Simulation summary

polar orthorhombic (Pca21) Hf0.5Zr0.5O2 with Sc on 9.38% of the cation sites and V on 9.38% of the cation sites, stress-free, one quasi-random Hf13Zr13Sc3V3O64 cell by r2SCAN+rVV10 → mean atomic charge of Sc from Bader analysis 2.13 e, mean atomic charge of Hf from Bader analysis 2.72 e, mean atomic charge of Zr from Bader analysis 2.69 e, mean atomic charge of V from Bader analysis 2.36 e, mean atomic charge of O from Bader analysis -1.31 e
cubic GaAs, complex formed by selenium on the arsenic site and an interstitial hydrogen atom (Se(As)–Hᵢ), S = 1/2 center, net charge +1, symmetry ~C3v by hybrid DFT (HSE06) (remark: this charge is never the stable one) → integrated spin density summed over all As sites 0.19 electrons, integrated spin density summed over all Ga sites 0.21 electrons, integrated spin density summed over all H sites 0.22 electrons, integrated spin density summed over all Se sites 0.37 electrons
RuCl₂(CO)₃···CH₃ pre-reaction complex for gas-phase abstraction leading to RuCl(CO)₃ + CH₃Cl, 2S+1 = 2 by ωB97X-D3(BJ) → interatomic distance R(Ru-Cl) for the bond cleaved during the reaction 2.32 angstrom, ruthenium-chlorine bond order from Mayer analysis for the bond that the reaction breaks 1.02, r(C–Cl) for the bond made in the reaction 3.21 angstrom, Mayer bond order of the new C–Cl bond made by the reaction 0.00
polar Pca2_1 Hf₀.₅Zr₀.₅O₂(001) slab between the (110) faces of two molybdenum electrodes shorted together, film thickness 8 cation layers, ordered cations, bcc Mo constrained to the film's in-plane lattice, abrupt junctions, one domain, P vs. cubic fluorite, top interface fully La-substituted in its last cation plane and deficient by 1/2 O per cation of that plane, P toward the bottom electrode by LDA on r2SCAN+rVV10 geometries (remark: not checked against measurements) → shift in the top-electrode electron injection barrier, referenced to the stoichiometric interface 0.66 eV
layered hexagonal (held flat) ZnO with Cd on 8.33% of the cation sites, clamped to the wurtzite phase's (0001) plane at +3% biaxial strain, one quasi-random Zn44Cd4O48 cell by r2SCAN+rVV10 → mean atomic charge of Zn from Bader analysis 1.31 e, mean atomic charge of Cd from Bader analysis 1.23 e, mean atomic charge of O from Bader analysis -1.30 e
reaction TiCpCl3(g) + 15 AlH(CH3)2(g) → Al3Ti(s) + AlCp(g) + 10 Al(CH3)3(g) + AlCl3(g) + 15/2 H2(g) by ωB97M-V with measured sublimation enthalpies and rev-vdW-DF2's formation energy of the solid (remark: this method missed its lab check) → ΔH(298 K) of reaction -6.36 eV
isolated Al₂O₃(010) slab of 12 cation layers built from the θ phase (C2/m), indexing cell: 11.8 × 2.9 × 5.6 Å, adsorbates: none by one-shot HSE06 on r2SCAN+rVV10 orbitals and geometries (remark: not checked against measurements) → E_surf (mean of both faces) 1.72 J/m2, energy with respect to the bulk α phase (corundum structure, space group R3̄c) 331.3 meV per cation
HfSiO₄ [I4₁/amd], complex formed by lanthanum on the hafnium site and phosphorus on the silicon site (La(Hf)–P(Si)), charge -1, spin 1/2, about C1 symmetry, nucleus: O with 1 Si at 1.63 Å and 2 Hf at 2.11 to 2.26 Å, 3.21 Å from the atom with the most spin by DD-PBE0 on HSE06 geometries (remark: this charge is never the stable one) → isotropic hyperfine interaction with the oxygen-17 nucleus -12.8 MHz, anisotropic part b of the ¹⁷O hyperfine interaction (A∥ = a_iso + 2b) -2.15 MHz, eQV_zz/h at the ¹⁷O nucleus -2.79 MHz, spin-up minus spin-down electron count in the atom's Voronoi cell 0.026 electrons